First-principles data

BaMg4Zn4 [P4_2/nmc]
functional: DFT (r2SCAN)
Im ε_inter at ħω = 3 eV: 8.4
Im ε_inter at ħω = 5 eV: 2.1

CaAg2 [Imma]
functional: DFT (r2SCAN)
Im ε_inter at ħω = 3 eV: 3.1
Im ε_inter at ħω = 5 eV: 3.9

Ag3(PO4)2 [P-1]
functional: DFT (r2SCAN)
elastic modulus c44: 24.9 GPa
elastic modulus c55: 21.0 GPa
elastic modulus c66: 42.0 GPa
elastic modulus c14: -9.8 GPa
elastic modulus c15: 18.6 GPa
elastic modulus c16: -8.5 GPa

K2NaVCl6 [Fm-3m]
functional: hybrid DFT (HSE06)
computed minimum direct band gap: 3.11 eV

Ba2CeThO6 [P2_1/c]
functional: DFT (r2SCAN)
ΔH_f: -3.52 eV atom⁻¹

C10H12Br4N2Pb [C2/m]
functional: hybrid DFT (HSE06)
computed minimum direct band gap: 1.25 eV
computed band gap including spin-orbit coupling: 1.17 eV
computed direct band gap with SOC: 1.17 eV

Nb2IrSe6 [C2/m]
functional: r2SCAN+rVV10
bare conduction-electron plasma energy E_p: 1.97 eV
lowest unscreened intraband plasma energy over electric-field directions: 0.40 eV
lowest-energy plasmon: 20.90 eV
α_s (opaque sample): 64 %
fraction of daylight transmitted by a 10-nm-thick film: 41 %
width of the hyperbolic frequency range: 0.35 eV

Sc3Zr2In4 [C2/m]
functional: DFT (r2SCAN)
density of states at the Fermi energy: 0.55 per eV per atom

SiP4H8 [P2_1/c]
functional: r2SCAN+rVV10
computed minimum direct band gap: 3.74 eV

Al2VS4 [C2/m]
functional: DFT (r2SCAN)
ΔH_f: -1.25 eV atom⁻¹

Sr2MnGaSe5 [Cmc2_1]
functional: hybrid DFT (HSE06)
computed E_g (one spin channel): 2.12 eV

Ba4BiTe2Br [I4/mmm]
functional: r2SCAN shifted to the HSE06 gap+SOC
static index of refraction (electronic only): 2.64
optical dielectric constant: 6.95
real part of the complex refractive index at 589 nm: 2.74
long-wavelength birefringence: 0.120
Δn(589 nm): 0.101
photon energy at which the direct absorption coefficient reaches 1 μm⁻¹: 0.79 eV